DFT results

Q: What does DFT-r2SCAN give for monoclinic MgMn9Co8Al18 (space group C2/m)?
A: The V/N is 12.8 Å^3/atom.

Task: estimate the r²SCAN+rVV10 result for the (110) surface of Cd4TeS3 (space group I-42m).
Answer: surface energy γ 0.50 J/m²

Q: What does DFT-r2SCAN give for hexagonal MgAu2Ga(20-23) surface (space group P63/mmc)?
A: The surface energy γ is 0.98 J/m².

Q: What does DFT-r2SCAN give for a neutral N vacancy in La3SbN2 (space group P-3m1) (N-rich)?
A: The formation enthalpy is 3.63 eV.